First-principles data

1. In$_5$NiPd$_4$ (No. 123): GGA-PBEsol lowest optical phonon at the zone centre (negative if imaginary) 43.97 cm⁻¹
2. Ga$_4$Ir$_5$Nb (No. 123): GGA-PBEsol lowest optical phonon at the zone centre (negative if imaginary) 47.03 cm⁻¹
3. SnCo$_2$Zr$_2$ (No. 127): GGA-PBEsol lowest optical phonon at the zone centre (negative if imaginary) 96.54 cm⁻¹
4. Cs$_2$PoCl$_2$Br$_4$ (No. 139): GGA-PBEsol lowest optical phonon at the zone centre (negative if imaginary) 11.97 cm⁻¹